First-principles data

[r²SCAN] Ra2AcRuO6 in C2/m, no. 12: Ru–O nearest-neighbor distance = 1.96 Å, Ac–O nearest-neighbor distance = 2.43 Å, Ra–O nearest-neighbor distance = 2.92 Å
[r2SCAN+rVV10] Rb2K3InI6 in C2/m, no. 12: K–I nearest-neighbor distance = 3.48 Å, In–I nearest-neighbor distance = 3.53 Å, Rb–I nearest-neighbor distance = 3.59 Å
[r²SCAN] CuMg2InS4 in I-42m: Cu–S nearest-neighbor distance = 2.33 Å, Mg–S nearest-neighbor distance = 2.44 Å, In–S nearest-neighbor distance = 2.48 Å
[r²SCAN] SrCa4Pt2 in P21/m, no. 11: Ca–Pt nearest-neighbor distance = 2.87 Å, Sr–Pt nearest-neighbor distance = 3.04 Å